Simulation summary

r2SCAN gives missing O atom with 2 F atoms added, near the boundary of monoclinic HfO$_2$(001) on amorphous SiO$_2$ (2.5 Å from interface 1, on the monoclinic HfO$_2$ side) (remark: one site in one model; not checked against measurements) a passivation reaction energy (negative if exothermic) exchanging atoms with F2 molecules (Fermi level at mid-gap of monoclinic HfO2) of -9.03 eV and a passivation reaction energy (negative if exothermic) from 2 HF, releasing H2 (Fermi level at mid-gap of monoclinic HfO2) of -3.40 eV.
HISS gives a V_N–F pair near the Al$_2$O$_3$/GaN(0001) heterointerface (d = 4.1 Å into GaN, interface 1: Ga-polar GaN(0001)/Al$_2$O$_3$) (remark: one site in one model; not checked against measurements) a defect passivation energy with a reservoir of F$_2$ molecules and a mid-gap Fermi level in GaN (negative for an exothermic reaction) of -4.69 eV and a ΔE$_{pass}$ for HF → 1/2 H$_2$ passivation (exothermic < 0), E$_F$ at midgap of GaN of -1.65 eV.
HISS predicts that a Si dangling bond (backed by two Si and one Ge) with added F near the interface of nitrided SiO2 on Si0.75Ge0.25(110) strained to Si (0.7 Å into the Si0.75Ge0.25 from interface 1) (remark: one site in one model; the site was built around H, so may be tight; a lower structure may be missing; not checked against measurements) has a defect passivation energy with a reservoir of F$_2$ molecules and a mid-gap Fermi level in Si$_{0.75}$Ge$_{0.25}$ (negative for an exothermic reaction) of -5.05 eV and a ΔE$_{pass}$ for HF → 1/2 H$_2$ passivation (exothermic < 0), E$_F$ at midgap of Si$_{0.75}$Ge$_{0.25}$ of -2.01 eV.
HSE06 predicts that a Ga dangling bond (backed by two As and one O) with added F near the interface of Al2O3 on Ga-terminated GaAs(001) (0.5 Å deep in GaAs, measured from interface 2, its cation-terminated (001) bottom face adjoining Al$_2$O$_3$) (remark: one site in one model; the site was built around H, so may be tight; a lower structure may be missing; not checked against measurements) has a defect passivation energy with a reservoir of F$_2$ molecules and a mid-gap Fermi level in GaAs (negative for an exothermic reaction) of -4.42 eV and a ΔE$_{pass}$ for HF → 1/2 H$_2$ passivation (exothermic < 0), E$_F$ at midgap of GaAs of -1.52 eV.